With transition-state theory on r2SCAN+rVV10, we obtain for the reaction [C2H3O2]* + HfI4 → I* + [C2H3O2]HfI3* at a full inhibitor layer of acetic acid (bound by AcOH → C2H3O2* + ½ H2; 7.6 per nm²), less one molecule per cell, on clean Ru(0001) surface (1.57 nm² supercell, gas pressure 10 Pa) (remark: not checked against measurements; a higher saddle may lie on the way; from a constrained structure, not a true saddle; the top may be a constrained point on the way into the layer; with estimated vibrations) a log10 of the prefactor of the reaction from the adsorbed state in s⁻¹ at 250 °C of 13.0 and a log10(k/s⁻¹) from the adsorbed state at 250 °C of 6.6.

With transition-state theory on r2SCAN+rVV10, we obtain for the reaction [C6H5N]H* + HfCl4 → [C6H5N]HfCl3* + HCl at a full inhibitor layer of aniline (bound by aniline → C6H6N* + H*; 1.4 per nm²), less one molecule per cell, on dried amorphous SiO2 surface exposing strained Si sites (free OH density 1.4 nm⁻²) (1.45 nm² supercell, gas pressure 10 Pa) (remark: not checked against measurements; an unconfirmed saddle; one patch of a glass that a learned potential made; the slab has a lower form; with estimated vibrations) a log10 of the prefactor of the reaction from the adsorbed state in s⁻¹ at 250 °C of 13.1 and a log10(k/s⁻¹) from the adsorbed state at 250 °C of -5.0.

With transition-state theory on r2SCAN+rVV10, we obtain for the reaction APTES → C9H22NO3Si* + H* (by C-H scission, with the H going to the surface's N; APTES = (3-aminopropyl)triethoxysilane) on pristine TiN(100) (1.16 nm² supercell, gas pressure 10 Pa) (remark: this method missed its lab check on sticking probabilities; crowded by its periodic images; with estimated vibrations) a log10 of the prefactor of the reaction from the adsorbed state in s⁻¹ at 250 °C of 14.6 and a log10(k/s⁻¹) from the adsorbed state at 250 °C of 2.7.

Calculations on the reaction N-H* + Mo(NtBu)2(NMe2)2 → N-Mo(NtBu)(NHtBu)(NMe2)2* (Mo(NtBu)2(NMe2)2 = bis(tert-butylimido)bis(dimethylamido)molybdenum) on a-Si3N4 with 4.3 NH2/nm² and 4.3 NH/nm² (2.33 nm² supercell, gas pressure 10 Pa) with transition-state theory on r2SCAN+rVV10 (remark: this method missed its lab check on sticking probabilities; a lower path may exist; its edge-sharing tetrahedra may be unusually reactive; one patch of a glass that a learned potential made; the slab has a lower form; with estimated vibrations) yield a log10 of the prefactor of the reaction from the adsorbed state in s⁻¹ at 250 °C of 10.0 and a log10(k/s⁻¹) from the adsorbed state at 250 °C of -3.7.

Calculations on the reaction [C5H7O2]* + HfCp(NMe2)3 → NMe2* + [C5H7O2]Hf(C5H5)(NMe2)2* (HfCp(NMe2)3 = (cyclopentadienyl)tris(dimethylamido)hafnium) at a full inhibitor layer of acetylacetone (enol) (bound by Hacac → C5H7O2* + ½ H2; 2.7 per nm²) on clean W(110) surface (1.48 nm² supercell, gas pressure 10 Pa) with transition-state theory on r2SCAN+rVV10 (remark: not checked against measurements; from a constrained structure, not a true saddle; with estimated vibrations) yield a log10 of the prefactor of the reaction from the adsorbed state in s⁻¹ at 250 °C of 8.2 and a log10(k/s⁻¹) from the adsorbed state at 250 °C of -35.2.

Calculations on the reaction O-H* + AlMe2(OiPr) → O-AlMe(OiPr)* + CH4 (AlMe2(OiPr) = isopropoxodimethylaluminium) on a-Al2O3 with an OH site density of 7.2 sites/nm² (1.11 nm² supercell, gas pressure 10 Pa) with transition-state theory on r2SCAN+rVV10 (remark: this method missed its lab check on sticking probabilities; includes a surface proton's move; one patch of a glass that a learned potential made; the slab has a lower form; with estimated vibrations) yield a log10 of the prefactor of the reaction from the adsorbed state in s⁻¹ at 250 °C of 13.7 and a log10(k/s⁻¹) from the adsorbed state at 250 °C of 6.3.

Calculations on the reaction MoO2Cl2 → MoO2Cl* + Cl* on a-HfO2 with an OH site density of 6.7 sites/nm² (1.19 nm² supercell, gas pressure 10 Pa) with transition-state theory on r2SCAN+rVV10 (remark: this method missed its lab check on sticking probabilities; a higher saddle may lie on the way; one patch of a glass that a learned potential made; other bonds change too; the saddle may be that of another motion) yield a log10 of the prefactor of the reaction from the adsorbed state in s⁻¹ at 250 °C of 13.4 and a log10(k/s⁻¹) from the adsorbed state at 250 °C of 11.7.